DFT results

r2SCAN+rVV10 with HSE06 band edges gives a Ge antisite on the S site (GeS) in orthorhombic GeS in Pnma (under the most favorable growth conditions for the defect) (remark: further charges may be stable) a formation energy with Fermi level in mid gap of 1.67 eV.